{"formula": "C3 N2 Ti6", "sg": "C2/m, #12", "xc": "hybrid DFT (HSE06)", "calculated band gap [eV]": 0.00}
{"formula": "Al1 N5 Sc4", "sg": "Immm, #71", "xc": "HISS", "calculated band gap [eV]": 1.83}
{"formula": "Cl2 K1", "sg": "C2/m, #12", "xc": "DFT (r2SCAN)", "calculated band gap [eV]": 3.03}
{"formula": "Zr4Mo", "sg": "I4/m", "xc": "HSEsol", "calculated band gap [eV]": 0.00}
{"formula": "Ga1 Hf2 Pb3", "sg": "P-4m2, #115", "case": "3 GPa", "xc": "DFT-LDA", "calculated band gap [eV]": 0.00}
{"formula": "Nb1 Pd1 W1 Zr1", "sg": "Immm, #71", "case": "[010] axis strained uniaxially by +2%", "xc": "HSEsol", "calculated band gap [eV]": 0.00}
{"formula": "Al2 S2 Se1", "sg": "Imm2, #44", "case": "in the Ga2S2Se lattice", "xc": "M06-SX", "calculated band gap [eV]": 2.39}
{"formula": "Cd1 O5 Zn4", "sg": "C2/m, #12", "case": "in the MgZn4O5 lattice", "xc": "hybrid DFT (HSE06)", "calculated band gap [eV]": 2.51}
{"formula": "Mg1 O2 Zn1", "sg": "Cmmm, #65", "case": "(001) in-plane biaxial strain of -0.75%", "lab value": "Mg0.5Zn0.5O (alloy): band gap = 4.5 eV (film)", "xc": "hybrid DFT (HSE06)", "calculated band gap [eV]": 3.75}
{"formula": "Be1 Hg3 S4", "sg": "I-42m, #121", "xc": "DFT-LDA", "calculated band gap [eV]": 0.30}
{"formula": "sulphur dioxide", "sg": "P2_1, #4", "case": "1.5 GPa", "xc": "HSE06+D3", "calculated band gap [eV]": 3.98}
{"formula": "H6 Li2 Mg1 Zn1", "sg": "R3, #146", "xc": "GW (G₀W₀@PBE)", "calculated band gap [eV]": 3.98}
{"formula": "AgIn", "sg": "Cmcm", "xc": "hybrid DFT (HSE06)", "calculated band gap [eV]": 0.00}
{"formula": "Sr3Zn2P4", "sg": "C2/m", "case": "on the lattice of Ba3Zn2P4", "xc": "B3LYP", "calculated band gap [eV]": 1.00}
{"formula": "MoW2N3", "sg": "Cm", "xc": "PBEsol+DMFT", "calculated band gap [eV]": 0.00}
{"formula": "copper gallium diselenide", "sg": "P3m1, #156", "lab value": "CuGaSe2 (chalcopyrite): band gap = 1.7 eV (approximate)", "xc": "DFT (PBEsol)", "calculated band gap [eV]": 0.00}
{"formula": "Br1 Cd1 Cl1 H4 O2", "sg": "Cm, #8", "case": "in the MgH4O2BrCl lattice", "xc": "hybrid DFT (HSE06)", "calculated band gap [eV]": 4.65}
{"formula": "Nb1 Si4 Ti4 V1", "sg": "P4/m, #83", "xc": "SCAN", "calculated band gap [eV]": 0.00}
{"formula": "S4 Sn1 Sr3", "sg": "Pmm2, #25", "case": "6 GPa", "xc": "hybrid DFT (HSE06)", "calculated band gap [eV]": 0.80}
{"formula": "Fe3 Pb1 Sn2", "sg": "P-6m2, #187", "xc": "DFT (PBEsol)", "calculated band gap [eV]": 0.00}
{"formula": "As6 Ga1 In3 Sb2", "sg": "P3m1, #156", "case": "in the In3GaAl2As6 lattice", "xc": "MS-B86bl", "calculated band gap [eV]": 0.00}
{"formula": "Cd6 Se1 Te5", "sg": "Pmm2, #25", "xc": "DFT (r2SCAN)", "calculated band gap [eV]": 1.01}
{"formula": "Al4 As3 In2 P3", "sg": "P3m1, #156", "case": "+2% (0001) biaxial strain, out-of-plane dimension fixed", "xc": "DFT-LDA", "remark": "doubtful: the result may owe much to the strain of another method's geometry", "calculated band gap [eV]": 0.62}
{"formula": "Se4 Ti1 Zr1", "sg": "P2/m, #10", "case": "-3% strain along [010], no Poisson relaxation", "xc": "mBEEF", "calculated band gap [eV]": 0.00}